Simulation summary

r2SCAN on r2SCAN+rVV10 geometries predicts that a surface Si atom (bonded to 3 Si, and to C of the adsorbate; 0.2 Å above the adsorbate-free surface's top heavy atom) beside reacted GaMe3 (split into C2H6Ga (on Si) and CH3 (on Si)) on bare Si(111), with adatoms and rest atoms (2×2) (adsorbed at an areal density of 0.65/nm²) (remark: the real surface's full reconstruction is left out; other products may be lower) has a ground-state QTAIM charge of Si of 0.78 e and a Bader charge of Si with the core hole (hole charge included) of -0.34 e.
r2SCAN gives the Al–vacancy complex (Al(Si)–Va(C)) in 4H-silicon carbide (4H phase, q = -1, C and Si lattice sites with 4 C–Si distances of 1.88–1.90 Å and 4 Si–C distances of 1.88–1.89 Å, respectively) (remark: the ground state's spin is unsure; the vacancy's electrons may be shared out unevenly) a Bader atomic charge at a single Si site (distance to defect centre: 2.2 Å) of 1.53 e, a mean QTAIM charge q(Si) of 2 atoms 2.3 Å from the centre of the defect of 1.92 e, a Bader atomic charge at a single C site (distance to defect centre: 2.4 Å) of -2.75 e, a mean QTAIM charge q(C) of 2 atoms 2.5 Å from the centre of the defect of -2.77 e, a Bader atomic charge at a single C site (distance to defect centre: 3.0 Å) of -2.76 e and a mean QTAIM charge q(C) of 2 atoms 3.1 Å from the centre of the defect of -2.65 e.
r2SCAN on r2SCAN+rVV10 geometries predicts that a Si atom (in C2H9N2Si; bonded to H and 2 N, and to O of the surface) of the adsorbed product of the step O-SiH(NMe2)2* + NH3 → O-SiH(NH2)(NMe2)* + HNMe2 (earlier: SiH(NMe2)3 binds at O-H and loses NMe2 as HNMe2) on α-cristobalite SiO2(101) with 4.9 single silanols per nm² (coverage 0.61 per nm²) (remark: the product may have lower forms) has a ground-state QTAIM charge of Si of 3.01 e, a Bader charge of Si with the core hole (hole charge included) of 2.87 e and a gain in QTAIM electron population of the adsorbate due to the core hole (exaggerates the charge transfer) of 0.23.
r2SCAN on r2SCAN+rVV10 geometries gives a surface Si atom (bonded to 3 N, and to N of the adsorbate; 0.2 Å below the adsorbate-free surface's top heavy atom; one of 2 alike) beside reacted SiH2(NHtBu)2 (split into C8H19N2Si (on N and Si), H (on Si) and 2 × H (on N)) on bare β-Si3N4(0001) (coverage 0.67 per nm²) (remark: the surface is metastable, as it has a lower form; other products may be lower) a ground-state QTAIM charge of Si of 3.06 e, a Bader charge of Si with the core hole (hole charge included) of 2.96 e and a peak-to-peak variation of the initial-state silicon 2p3/2 shift among like atoms of 0.27 eV.